MnPb2O4 [P-42_1c, no. 114] by rev-vdW-DF2 (remark: in its own antiferromagnetic order) => net magnetic moment μ 0.00 Bohr magnetons per atom
C15 Cr2Zr by rVV10 => net magnetic moment μ 0.00 Bohr magnetons per atom
C14 HfMn2 [P63/mmc] by B3LYP (remark: in its own antiferromagnetic order) => net magnetic moment μ 0.00 Bohr magnetons per atom
monoclinic CuF2 [P2_1/c, no. 14] by RPBE (remark: in its own antiferromagnetic order) => net magnetic moment μ 0.00 Bohr magnetons per atom